First-principles data

GGA-PBE run on monoclinic HfMoO5 (C2) finished: atomic volume = 13 A^3/atom
GGA-PBEsol run on cubic Mg3VO4 (Pm-3m) finished: magnetic moment per atom = 0.0 μ_B/atom
MACE-MPA-0+D3(BJ) (machine-learned potential) run on Ga3Al3NP5 (Cm) finished: incompressibility = 89 GPa
LDA (VWN) run on tetragonal Pr2CuO4 (I4/mmm), under +3.6% shear between [100] and [001] finished: magnetic moment per atom = 0.5 μ_B/atom
GGA-PBE run on Co3NiSi4 (R3), +3% biaxial strain in the (0001) plane finished: near-Fermi-level density of states (DOS, window half-width ≈ 0.2 eV) = 0.408 states/eV per atom, average in-plane stress (tensile positive) = 10.67 GPa
PBEsol0 run on tetragonal Al2AsSb (P-4m2), ε_biax = +3% in the (001) plane finished: calculated E_g = 1.8 eV
GGA-PBE run on orthorhombic Ga2Al2P3As (Amm2), +1.2% uniaxial strain parallel to [010] finished: a = 3.936 Å, cell length b = 7.966 Å, unit-cell edge length c = 11.05 Å, density ρ = 3.462 g/cm^3, average nearest-neighbor distance = 2.400 Å, distance from aluminum to the closest atom in its first coordination shell = 2.384 Å
vdW-DF-C09 run on hexagonal YCl3 (P6_3/m) finished: CBM effective mass = 1.30 m0
Stillinger-Weber (force field) run on WSeTe, two-dimensional crystal, uniaxial strain of +2% in the sheet plane, transverse to the shortest primitive vector, no Poisson relaxation finished: ΔE vs. the undeformed cell = 4.414 meV/atom, 2D uniaxial stress σ (positive in tension) = 2.068 N/m
GGA-PBEsol run on monoclinic CoNi3Cu2Sn2 (Pm), ε_biax = +0.8% in the (010) plane finished: a = 4.644 Å, cell length b = 4.193 Å, unit-cell edge length c = 5.290 Å, density ρ = 9.665 g/cm^3, average nearest-neighbor distance = 2.557 Å, distance from tin to the closest atom in its first coordination shell = 2.615 Å
HSE06@PBE run on rhombohedral K4CdP2 (R-3m), lattice parameters set to K4ZnP2 values finished: calculated minimum direct band gap = 1.668 eV
r²SCAN run on rock-salt TmAs finished: magnetic moment per atom = 0.9 μ_B/atom